Computed values

cubic C (Fd3̄m, No. 227), Mg–O defect pair (Mg_C–O_C), net charge -1, electron spin 1/2, roughly Cs local symmetry by DD-PBE0 on HSE06 geometries => N↑ − N↓ summed over all C atoms 0.90 electrons, N↑ − N↓ summed over all Mg atoms 0.01 electrons, N↑ − N↓ summed over all O atoms 0.09 electrons
3C-SiC (F-43m), Mn on Si's site, 3C polytype, charge -1, spin 2, about Cs symmetry by DD-PBE0 on HSE06 geometries => N↑ − N↓ summed over all C atoms 0.05 electrons, N↑ − N↓ summed over all Mn atoms 3.63 electrons, N↑ − N↓ summed over all Si atoms 0.32 electrons